{"formula": "Bi2InSbTe6", "case": "freestanding sheet", "xc": "HSE03", "calculated band gap [eV]": 0.7}
{"formula": "ZrMoS3Te", "sg": "P3m1", "xc": "DFT (LDA)", "calculated band gap [eV]": 0.0}
{"formula": "Y2Sc3AlN6", "sg": "C2/m, No. 12", "case": "at 15 GPa", "xc": "DFT (LDA)", "calculated band gap [eV]": 0.0}
{"formula": "In2GaAlO6", "sg": "Cm, No. 8", "case": "-1% uniaxial strain along [010]", "xc": "HSE06@PBE", "calculated band gap [eV]": 3.0}
{"formula": "rock-salt BaSe", "case": "+0.75% biaxial strain in the (001) plane", "xc": "r²SCAN+D3(BJ)", "calculated band gap [eV]": 2.3, "measured": "unstrained BaSe (Fm-3m): band gap = 3.7 eV"}
{"formula": "Ag2CO3", "sg": "P-1, No. 2", "case": "on the lattice of Na2CO3", "xc": "HSE06@PBE", "calculated band gap [eV]": 2.2, "measured": "unstrained Ag2CO3 (monoclinic, P21/m): band gap = 2.5 eV"}
{"formula": "LaYAl2O6", "sg": "P4/mmm, No. 123", "xc": "LDA (VWN)", "calculated band gap [eV]": 3.1}
{"formula": "ordered Ta1.5Nb1.5Br8", "sg": "Cm, No. 8", "case": "+1% biaxial strain in the (001) plane", "xc": "hybrid DFT (HSE06)", "remark": "doubtful: the step to a band edge, which was taken from another method's bands, may not hold here", "calculated band gap [eV]": 0.2}